Calculated properties

Formula, Space group, System, Method, Remark, Result
gaseous GaH2(NEt2), -, name: (diethylamido)dihydridogallium, G0W0@ωB97X-D3(BJ)//ωB97X-D3(BJ), not checked against measurements, "binding energy of occupied level 2, counted from the highest, with levels of like energy grouped 11.0 eV; binding energy of occupied level 3, counted from the highest, with levels of like energy grouped 11.0 eV; binding energy of occupied level 4, counted from the highest, with levels of like energy grouped 12.3 eV; binding energy of occupied level 5, counted from the highest, with levels of like energy grouped 12.6 eV; binding energy of occupied level 6, counted from the highest, with levels of like energy grouped 13.2 eV; binding energy of occupied level 7, counted from the highest, with levels of like energy grouped 14.0 eV"
cleavage of the W–O bond by H2SO4 in water for the WO2(OH)-OWO2OH cluster model of WO3, -, "3 additional explicit water molecules, 1 M preassociated etchant, incoming ligand binds to the metal first", B3LYP-D4/C-PCM, "this method missed its lab check; the metal has fewer neighbors than in many solids, so may react far more easily than its film; the metal may hold too few waters; ωB97M-V's barriers on metals are below measured ones; forms with a further bridge, which can be much lower, were left out", G(top) − G(bottom) at 25 °C for the two points that set the ωB97M-V barrier 40.0 kJ/mol
AlI3 adsorbed on Al/Ni-terminated NiAl(110) precovered with 2.4 dmap per nm², -, "1.64 nm² cell, dmap: 1-dimethylamino-2-propoxide", RPBE//rev-vdW-DF2, the same calculation in rev-vdW-DF2 missed its lab check on clean surfaces; it may split as it lands; the layer has a lower arrangement that the search missed, energy of adsorption (negative = exothermic) 0.16 eV
the gas-phase protolysis Ti(CH3O)I3 + CH3OH → Ti(CH3O)2I2 + HI, -, -, PW6B95-D3(BJ)//ωB97X-D3(BJ), the same calculation in ωB97M-V missed its lab check on activation energies, H(TS) − H(separated reactants) at 298 K on the singlet (S = 0) surface 15.3 kJ/mol
w-AlN with 25% of the cation sites occupied by Mg and 25% by Hf (dopants in fully substituted c-axis columns), -, "supercell of Al24Mg12Hf12N48, σij = 0 for all components", DFT (LDA), the same calculation in r2SCAN+rVV10 missed its lab check, square of the thickness-mode electromechanical coupling factor kt 27.5 %
the aqueous cleavage of the Si-H bond of Si(CH3)3-H (a cluster model of hydrogen-rich SiC or SiCO) by water, -, "3 further explicit waters, in pure water, direct path with no adduct", LC-ωPBE-D3(BJ)/SMD//B3LYP-D4, this method missed its lab check; the change with temperature is unreliable, log10 of the reaction rate per bond in 1/s from the Eyring equation for pure water at 80 °C -12.2; log10 of the reaction rate per bond in 1/s from the Eyring equation for pure water at 160 °C -8.7
monoclinic (P21/c) Hf0.5Zr0.5O2 with Ga on 12.5% of the cation sites and compensating vacancies on 3.12% of the O sites, -, "clamped to the polar phase's (001) plane at +2% biaxial strain, in its own lowest orientation, one quasi-random Hf14Zr14Ga4O62 cell", HSE06 on r2SCAN+rVV10 geometries, not checked against measurements; the polar phase is strongly distorted, "highest occupied state relative to that of the polar Pca2_1 film (anion alignment) 0.03 eV; anion-aligned conduction band edge, with the polar Pca21 film's conduction band edge as zero -0.03 eV"
"Sc- and W-codoped o-HfO2 (Pca2₁), Sc at 12.5% and W at 6.25% of the cation sublattice", -, "zero stress, single Hf26Sc4W2O64 SQS, homogeneous polarization switching via the tetragonal phase", DFT-PBEsol, the same calculation in r2SCAN+rVV10 missed its lab check; the tetragonal structure is distorted; real films switch at far lower fields, "homogeneous-switching coercive field from the path's steepest slope, forward 15.6 MV/cm; intrinsic coercive field from the maximum slope of the switching path, backward 13.5 MV/cm"
4H-SiC, -, "complex formed by a boron-for-carbon substitution and a gallium-for-silicon substitution, 4H polytype, charge -1, spin 1/2, on the hexagonal site of Si and the quasi-cubic site of C, about Cs symmetry, nucleus: C with 3 Si at 1.85 Å and 1 Ga at 1.98 Å, 3.31 Å from the atom with the most spin", DFT-HSE06, -, carbon-13 contact hyperfine coupling 7.30 MHz; dipolar ¹³C hyperfine coupling constant T (A∥ = a_iso + 2T) 3.93 MHz; spin density integrated over the atom's Voronoi cell 0.035 electrons; s-orbital spin population in the atom's PAW sphere 0.002 electrons; PAW-sphere p spin population of the atom 0.019 electrons
gas-phase silylation reaction Ti(CH3CH(CH3)O)4 + SiH4 → Ti(CH3CH(CH3)O)3(SiH3) + CH3CH(CH3)OH, -, -, transition-state theory with Eckart tunneling on ωB97M-V//ωB97X-D3(BJ), not checked against measurements, "log10 P_rxn (per collision, T = 100 °C, high-pressure limit) -26.6; log10 P_rxn (per collision, T = 200 °C, high-pressure limit) -21.9; log10 P_rxn (per collision, T = 300 °C, high-pressure limit) -18.8; log10 P_rxn (per collision, T = 400 °C, high-pressure limit) -16.5"
zinc-blende CdTe, F-43m, "interstitial Te, net spin 1 μB at charge +1 and 0 μB at charge 0", DD-r2SCAN + one-dimensional multiphonon theory with HSE06 coupling, "from an extrapolated curve; such values missed their lab check badly, and real capture can be far faster", "hole-capture cross section of the 0 charge state at 300 K, direct multiphonon process 2.3e-16 cm²"
amorphous InGaZnO4 surface with 6.9 OH groups per nm², -, "band of the scissor of SiH2 bonded to two O (one mode per cell) at the reacting site after the step O-H* + O-SiH2(NEt2)* → (O)2SiH2* + HNEt2 (earlier: SiH2(NEt2)2 binds at O-H and loses NEt2 as HNEt2), cell covering 1.2 square nanometres", rev-vdW-DF2, "not checked against measurements; one small patch, and a learned potential made the glass; the product may have lower forms", absolute IR intensity A per cell (E-field perpendicular to the surface) 44 km/mol